Simulation summary

Calculations on the (100) surface of In3Al2AsSb4 (space group C2) (19.8 Å film) with hybrid DFT (HSE06) yield an electron affinity of 3.8 eV.